Simulation summary

| crystal | theory | remark | adsorption energy from the free atom (negative if bound) [eV] |
|---|---|---|---|
| Ga_1 on Al(111) | RPBE | the same calculation in r2SCAN+rVV10 missed its lab check on metal adatoms | -2.179 |
| single Co adatom on the Ru(0001) surface alloy with 25 at.% W in the outermost layer | r2SCAN+rVV10 | this method missed its lab check on metal adatoms; the added element's arrangement is assumed | -4.195 |
| Ti_1 on Mg(0001) | PBEsol | the same calculation in r2SCAN+rVV10 missed its lab check on metal adatoms | -2.535 |
| isolated Al adatom on W(110) under 1.5% biaxial tensile strain | PBEsol | the same calculation in r2SCAN+rVV10 missed its lab check on metal adatoms | -4.402 |
| single Ni_ad on TiN(111) + 1 ML O (adlayer at the next N lattice positions) | RPBE | the same calculation in r2SCAN+rVV10 missed its lab check on metal adatoms; an idealized termination | -1.913 |
| Re_1 on Mo(110) | PBEsol | the same calculation in r2SCAN+rVV10 missed its lab check on metal adatoms | -7.275 |
| atomic Al on a single PtSe$_2$ sheet (1T polytype, isolated adatom) | PBEsol | the same calculation in r2SCAN+rVV10 missed its lab check on metal adatoms | -2.250 |
| atomic F on a single PtS$_2$ sheet (1T polytype, isolated adatom) | r2SCAN+rVV10 | not checked against measurements | -1.781 |
| a single Si adatom on Pd(100) | r2SCAN+rVV10 | not checked against measurements; the slab's magnetism may be an artefact | -7.212 |
| lone Cr adatom on the bare (001) facet of tetragonal W$_2$N (isotypic with β-Mo$_2$N) | RPBE | the same calculation in r2SCAN+rVV10 missed its lab check on metal adatoms; the adatom is metastable, as it's lower once it enters or rearranges the surface; the surface is metastable, as it has a lower form | -2.340 |
| a single Cl adatom on bare InP(110) | rev-vdW-DF2 | not checked against measurements | -2.435 |
| Ir/Au(111) (single adatom, 1.5% biaxial compression) | PBEsol | the same calculation in r2SCAN+rVV10 missed its lab check on metal adatoms; functionals disagree on its spin | -4.275 |
| Os_1 on Pt(111) | PBEsol | the same calculation in r2SCAN+rVV10 missed its lab check on metal adatoms | -5.976 |
| isolated Co atom on a graphene sheet under 1.5% in-plane biaxial tensile strain | r2SCAN+rVV10 | this method missed its lab check on metal adatoms; functionals disagree on its spin | -0.919 |
| lone phosphorus adatom on monolayer WSe$_2$ | r2SCAN+rVV10 | not checked against measurements | -0.360 |
| single W adatom on monolayer WS$_2$ under 1.5% of biaxial tension | r2SCAN+rVV10 | this method missed its lab check on metal adatoms; the adatom is metastable, as it's lower once it enters or rearranges the surface | -1.496 |
| a single Al adatom on Rh(111) under 1.5% of biaxial tension | RPBE | the same calculation in r2SCAN+rVV10 missed its lab check on metal adatoms | -4.041 |
| lone lead adatom on monolayer MoTe$_2$ | r2SCAN+rVV10 | this method missed its lab check on metal adatoms | -1.130 |
| In_1 on Cu(110) | r2SCAN+rVV10 | this method missed its lab check on metal adatoms | -3.350 |
| isolated Ag adatom on Cl-covered Si(111) (Cl bound 1:1 to the top-layer Si atoms) | r2SCAN+rVV10 | this method missed its lab check on metal adatoms | -1.087 |
| one Sb adatom on bare c-TaN(100) (distorted) | rev-vdW-DF2 | not checked against measurements; a soft, vacancy-free slab, unlike the real crystal | -3.105 |
| lone indium adatom on monolayer MoSe$_2$ | r2SCAN+rVV10 | this method missed its lab check on metal adatoms | -1.192 |
| isolated Co adatom on Co(0001) with 0.25 ML of Ga substituted into the surface layer | r2SCAN+rVV10 | this method missed its lab check on metal adatoms; the added element's arrangement is assumed | -3.486 |
| single P adatom on monolayer h-BN | rev-vdW-DF2 | not checked against measurements; functionals disagree on its spin | -0.154 |